DFT results

- amorphous SiO2 with 4.1 Si-CH3 per nm², (1-ethyl-1,4-cyclohexadiene)(ethylbenzene)ruthenium adsorbed, 1.45 nm² cell, gas at 10 Pa: transition-state theory on optB88-vdW//r2SCAN+rVV10 (remark: not checked against measurements; one patch of a glass that a learned potential made; the slab may have a lower form) log10 of the equilibrium fractional coverage by the intact molecule, ignoring reactions (250 °C) -5.6
- clean (111) surface of platinum, tetrakis(dimethylamido)hafnium adsorbed on a full inhibitor layer of acetic acid (bound by AcOH → C2H3O2* + ½ H2; 7.2 per nm²), less one molecule per cell,, at a gas pressure of 10 Pa, in a 1.67 nm² simulation cell: transition-state theory on rev-vdW-DF2//r2SCAN+rVV10 (remark: not checked against measurements; the inhibitors move aside, over an unknown barrier; with estimated vibrations) log10 of the equilibrium fractional coverage by the intact molecule, ignoring reactions (250 °C) -7.9
- amorphous MoO3 with 4.1 OH per nm² (a model of molybdenum's native oxide), carrying the product of O-H* + Mo(NMe2)4 → O-Mo(NMe2)3* + HNMe2, H2 adsorbed, at a gas pressure of 10 Pa, in a 1.46 nm² simulation cell: transition-state theory on HSE06-D3(BJ)//r2SCAN+rVV10 (remark: not checked against measurements; includes a rearrangement of the surface; its electronic state is in doubt; one patch of a glass that a learned potential made; the precursor's own reaction is doubtful) log10 of the equilibrium fractional coverage by the intact molecule, ignoring reactions (250 °C) -8.7
- amorphous Al$_2$O$_3$ with 7.2 OH per 100 Å² of surface, MoF6 adsorbed on a full inhibitor layer of acetic acid (bound by AcOH + OH* → C2H3O2* + H2O; 5.4 per nm²), at a gas pressure of 10 Pa, in a 1.11 nm² simulation cell: transition-state theory on rev-vdW-DF2//r2SCAN+rVV10 (remark: not checked against measurements; one patch of a glass that a learned potential made; the inhibitors move aside, over an unknown barrier; the reference layer relaxed to a lower form; the slab has a lower form; with estimated vibrations) log10 of the equilibrium fractional coverage by the intact molecule, ignoring reactions (400 °C) -12.5
- clean (110) surface of tungsten, MoCl5 adsorbed on a full inhibitor layer of CF3C2H4SH (bound by CF3C2H4SH → C3H4SF3* + ½ H2; 6.1 per nm²), less one molecule per cell,, at a gas pressure of 10 Pa, in a 1.48 nm² simulation cell: transition-state theory on rev-vdW-DF2//r2SCAN+rVV10 (remark: not checked against measurements; it binds more strongly between the inhibitors; the reference layer relaxed to a lower form; with estimated vibrations) log10 of the equilibrium fractional coverage by the intact molecule, ignoring reactions (400 °C) -10.7
- clean (111) surface of copper, SiH3(NSi2H6) adsorbed on a full inhibitor layer of butanethiol (bound by BuSH → C4H9S* + ½ H2; 6.1 per nm²), less one molecule per cell,, at a gas pressure of 10 Pa, in a 1.48 nm² simulation cell: transition-state theory on optB88-vdW//r2SCAN+rVV10 (remark: not checked against measurements; with estimated vibrations) log10 of the equilibrium fractional coverage by the intact molecule, ignoring reactions (250 °C) -6.6
- clean (0001) surface of cobalt, dicarbonyl(cyclopentadienyl)cobalt adsorbed on a full inhibitor layer of acetylacetone (enol) (bound by Hacac → C5H7O2* + ½ H2; 2.7 per nm²), less one molecule per cell,, at a gas pressure of 10 Pa, in a 1.47 nm² simulation cell: transition-state theory on optB88-vdW//r2SCAN+rVV10 (remark: not checked against measurements; with estimated vibrations) log10 of the equilibrium fractional coverage by the intact molecule, ignoring reactions (250 °C) 0.0
- clean (0001) surface of ruthenium, tetrakis(dimethylamido)hafnium adsorbed on a full inhibitor layer of (diethylamino)trimethylsilane (bound by SiMe3(NEt2) → SiC7H18N* + ½ H2; 1.9 per nm²), less one molecule per cell,, at a gas pressure of 10 Pa, in a 1.57 nm² simulation cell: transition-state theory on optB88-vdW//r2SCAN+rVV10 (remark: not checked against measurements; the inhibitors move aside, over an unknown barrier; with estimated vibrations) log10 of the equilibrium fractional coverage by the intact molecule, ignoring reactions (250 °C) 0.0
- Si(100)-(2×1), with one H on each dimer atom, carrying the product of Mo(PhEt)2 → Mo(PhEt)* + PhEt (with further changes of bonds), H2 adsorbed, at a gas pressure of 10 Pa, in a 1.18 nm² simulation cell: transition-state theory on rev-vdW-DF2//r2SCAN+rVV10 (remark: not checked against measurements; the precursor's own reaction is doubtful) log10 of the equilibrium fractional coverage by the intact molecule, ignoring reactions (250 °C) -8.3
- hydroxylated hexagonal La2O3(0001), with 10.0 OH per nm², tetrakis(dimethylamido)hafnium adsorbed on a full inhibitor layer of aniline (bound by aniline + OH* → C6H6N* + H2O; 3.3 per nm²), less one molecule per cell,, 1.20 nm² cell, gas at 10 Pa: transition-state theory on r2SCAN+rVV10 (remark: not checked against measurements; the slab has a lower form; the surface has many forms, and lower ones may exist; with estimated vibrations) log10 of the equilibrium fractional coverage by the intact molecule, ignoring reactions (250 °C) -7.2
- TiN(111), with a full layer of O in the places of the next N, and H on one O in three, H2 adsorbed on a full inhibitor layer of trimethoxy(propyl)silane (bound by Si(nPr)(OMe)3 + H* → SiC5H13O2* + CH4O; 1.8 per nm²), 1.62 nm² cell, gas at 10 Pa: transition-state theory on optB88-vdW//r2SCAN+rVV10 (remark: r2SCAN+rVV10 missed its lab check on layers' densities and losses) log10 of the equilibrium fractional coverage by the intact molecule, ignoring reactions (250 °C) -7.2
- hydroxylated wurtzite ZnO(0001), with 5.6 bridging OH per nm², MoF6 adsorbed, 1.08 nm² cell, gas at 10 Pa: transition-state theory on HSE06-D3(BJ)//r2SCAN+rVV10 (remark: not checked against measurements; includes a rearrangement of the surface; the polar slab has an unscreened field) log10 of the equilibrium fractional coverage by the intact molecule, ignoring reactions (250 °C) 0.0
- Si0.5Ge0.5(100), with OH on each dimer's Si and H on its Ge, on alternate sides of the row, tricarbonyl(trimethylenemethane)ruthenium adsorbed on a full inhibitor layer of (dimethylamino)trimethylsilane (bound by SiMe3(NMe2) + H* → SiC3H9* + C2H7N; 3.3 per nm²), 1.22 nm² cell, gas at 10 Pa: transition-state theory on HSE06-D3(BJ)//r2SCAN+rVV10 (remark: not checked against measurements; one random arrangement of the alloy; with estimated vibrations) log10 of the equilibrium fractional coverage by the intact molecule, ignoring reactions (250 °C) -9.9
- uncovered cubic TaN(100) in a distorted form, dichlorobis(cyclopentadienyl)hafnium adsorbed, at a gas pressure of 10 Pa, in a 1.54 nm² simulation cell: transition-state theory on optB88-vdW//r2SCAN+rVV10 (remark: not checked against measurements; a structure isn't fully relaxed; its electronic state is in doubt; the ideal slab's distortion is peculiar to this cell) log10 of the equilibrium fractional coverage by the intact molecule, ignoring reactions (250 °C) 0.0
- amorphous HfO2 with 6.7 OH per nm², GaCl3 adsorbed on a full inhibitor layer of (dimethylamino)trimethylsilane (bound by SiMe3(NMe2) + H* → SiC3H9* + C2H7N; 2.5 per nm²), less one molecule per cell,, 1.19 nm² cell, gas at 10 Pa: transition-state theory on rev-vdW-DF2//r2SCAN+rVV10 (remark: not checked against measurements; one patch of a glass that a learned potential made; with estimated vibrations) log10 of the equilibrium fractional coverage by the intact molecule, ignoring reactions (250 °C) 0.0
- clean (110) surface of molybdenum, AlCl3 adsorbed on a full inhibitor layer of butanethiol (bound by BuSH → C4H9S* + ½ H2; 5.9 per nm²), at a gas pressure of 10 Pa, in a 1.54 nm² simulation cell: transition-state theory on r2SCAN+rVV10 (remark: not checked against measurements; with estimated vibrations) log10 of the equilibrium fractional coverage by the intact molecule, ignoring reactions (250 °C) -7.8
- amorphous Si$_3$N$_4$ film surface with NH$_2$ and NH site densities of 4.3 and 4.3 nm⁻², respectively, HfCl4 adsorbed on a full inhibitor layer of pinacolborane (bound by HBpin + H* → BC6H12O2* + H2; 1.7 per nm²), less one molecule per cell,, at a gas pressure of 10 Pa, in a 1.16 nm² simulation cell: transition-state theory on r2SCAN+rVV10 (remark: not checked against measurements; one patch of a glass that a learned potential made; the slab has a lower form; with estimated vibrations) log10 of the equilibrium fractional coverage by the intact molecule, ignoring reactions (250 °C) 0.0
- 4H-SiC(0001), with one OH on each top Si atom, (cyclopentadienyl)tris(dimethylamido)hafnium adsorbed, 0.98 nm² cell, gas at 10 Pa: transition-state theory on ωB97M-V//r2SCAN+rVV10 (remark: not checked against measurements; on the hexagonally stacked one of this polytype's two terraces) log10 of the equilibrium fractional coverage by the intact molecule, ignoring reactions (250 °C) -7.7
- amorphous WO3 with 4.1 OH per nm² (a model of tungsten's native oxide), carrying the product of O-H* + Ru(dmbd)(CO)3 → O-Ru(CO)3(dmbd·H)*, H2 adsorbed, 1.46 nm² cell, gas at 10 Pa: transition-state theory on optB88-vdW//r2SCAN+rVV10 (remark: not checked against measurements; one patch of a glass that a learned potential made) log10 of the equilibrium fractional coverage by the intact molecule, ignoring reactions (250 °C) -7.3